First-principles data

CuAgZr₂ (P4/mmm, no. 123); DFT-r2SCAN; lowest Γ-point phonon frequency excluding acoustic modes (imaginary reported as negative) 98.78 cm^-1